Computed values

With r2SCAN with HSE06 band edges, we obtain for Co on B's site in BN in F-43m (remark: less sure for a partly filled d or f shell; the host's gap may be too narrow; this method missed its lab check) a transition level above valence band (+2/+1) of 0.62 eV, a transition level below conduction band (+2/+1) of 5.17 eV, a transition level above valence band (+1/0) of 1.61 eV, a transition level below conduction band (+1/0) of 4.18 eV, a transition level above valence band (0/-1) of 2.67 eV and a transition level below conduction band (0/-1) of 3.12 eV.
With LAK on r2SCAN geometries, we obtain for a Ga atom (bonded to 5 O; 2.80 Å from the defect) at interstitial H (charge -1; as a hydroxyl; nearest metals Ga at 2.4 Å, Ga at 2.6 Å, Ga at 2.6 Å, Ga at 2.8 Å and Zn at 2.8 Å) in amorphous Ga-Zn oxide (Ga:Zn = 5:1) (remark: such values missed their lab check; a learned potential made the glass; it may ionize in a larger cell; metals trap two of the electrons, and in HSE06 such forms are almost never as stable as charge +1; includes a lasting rearrangement of the glass) a quadrupole coupling C_Q of ⁷¹Ga of -22.0 MHz.
Calculations on the gas-phase protolysis Ir(acac)(CO)2 + HI → IrI(CO)2 + Hacac (Hacac: acetylacetone (enol), acac: acetylacetonate) with transition-state theory with Eckart tunneling on r2SCAN-D4//ωB97X-D3(BJ) (remark: the same calculation in ωB97M-V missed its lab check on rates) yield a log10 of the rate constant in cm³ molecule⁻¹ s⁻¹ (100 °C, high-pressure limit) of -20.9, a log10 of the rate constant in cm³ molecule⁻¹ s⁻¹ (200 °C, high-pressure limit) of -19.3, a log10 of the rate constant in cm³ molecule⁻¹ s⁻¹ (300 °C, high-pressure limit) of -18.3 and a log10 of the rate constant in cm³ molecule⁻¹ s⁻¹ (400 °C, high-pressure limit) of -17.6.
With r²SCAN, we obtain for the 17 O atoms (those within 4 Å of the defect) at an O vacancy holding two H (charge 0; as two H on metals; the missing O was bonded to 1 In and 2 Ga; nearest metals Ga at 1.9 Å, Ga at 2.0 Å, In at 2.2 Å, In at 3.2 Å and Ga at 3.2 Å) in amorphous In-Ga mixed oxide with a molar In-to-Ga ratio of 1:1 (remark: not checked against measurements; a learned potential made the glass) a mean initial-state O 1s binding-energy shift (relative to the same atoms without the defect) of 0.00 eV.
With r2SCAN+rVV10, we obtain for tetrakis(dimethylamido)titanium adsorbed on a full inhibitor layer of bis(dimethylamino)dimethylsilane (bound by SiMe2(NMe2)2 + H* → SiC4H12N* + C2H7N; 2.1 per nm²) on a-SiO2 with an OH site density of 4.1 sites/nm² (A = 1.45 nm² per cell) (remark: one patch of a glass that a learned potential made; the slab has a lower form) a shortest distance from the molecule's C to an inhibitor's H of 2.75 Å, a height of the precursor's Ti above the undisturbed layer's top heavy atom of 2.1 Å and a net Bader charge of the adsorbed molecule of 0.00 e.
With r2SCAN+rVV10, we obtain for single Sr adatom on freestanding single-layer h-BN with an B-centred tetravacancy (central B and its three neighbours removed) (where the adatom comes to rest) a Bader charge of Sr of 1.42 e, a Hirshfeld moment of Sr of 0.36 μB, a net spin moment of 2 μB and a shortest Sr-B distance of 2.76 Å.
Calculations on the ligand-dissociation step Mo(N(CH3)2)* ⟶ Mo* + N(CH3)2* at the Mo(321) surface with RPBE//rev-vdW-DF2 (remark: this method puts whole depositions too far uphill) yield a reaction energy (each species adsorbed separately) of -0.37 eV.
With optB88-vdW//r2SCAN+rVV10, we obtain for the reaction HfCl4 → HfCl3* + Cl* at a full inhibitor layer of thiophene (bound by thiophene → C4H4S*; 2.7 per nm²) on clean W(110) (A = 1.48 nm² per cell) (remark: not checked against measurements) a reaction energy (from the separated reactants to the adsorbed products) of -0.49 eV.
Calculations on the F(O)–N(O) center in ferroelectric orthorhombic HfO2 (lowest formation energy configuration for each q) with HSE06 (remark: not checked against measurements) yield a lowest principal value of the elastic dipole (positive if it expands the crystal) (charge -2, Fermi level at the valence band top) of 2.2 eV, a middle principal value of the elastic dipole (positive if it expands the crystal) (charge -2, Fermi level at the valence band top) of 10.3 eV and a highest principal value of the elastic dipole (positive if it expands the crystal) (charge -2, Fermi level at the valence band top) of 21.3 eV.
With r²SCAN, we obtain for a Zn atom (bonded to 5 O at 1.92 to 2.26 Å) in InGaZnO4 (amorphous, low density, 5.24 g/cm³) (defect-free, melt-quenched sample 2) (remark: such values missed their lab check; a learned potential made the glass) a quadrupole coupling C_Q of ⁶⁷Zn of -13.3 MHz and a field-gradient asymmetry η of 0.05.
With PBEsol on r2SCAN+rVV10 geometries, we obtain for a freestanding (100)-oriented tetragonal ZrO2 (P42/nmc) thin film with a thickness of 6 cation layers (indices based on a 3.6 × 3.6 × 5.2 Å unit cell, bare surfaces) (remark: not checked against measurements) an energy of the crystal that it was cut from relative to the bulk monoclinic (P21/c) phase of 78.7 meV per cation.
Calculations on the point defect Mn(Al) in w-AlN (charge state -1, 5 unpaired electrons, free-carrier scattering neglected, defect concentration 1 × 10²⁰ cm⁻³, directionally averaged) with HSE06 (partly with r2SCAN force constants) + T-matrix and Boltzmann transport (remark: the same calculation in r2SCAN missed its lab check on dopants that give free carriers; the defect's scattering is probably a little low; leaves out scattering by the defect's spin or reorientation) yield a reduction of the lattice thermal conductivity at 300 K of 50 % and an added thermal resistivity at 300 K of 2.9 m K/kW.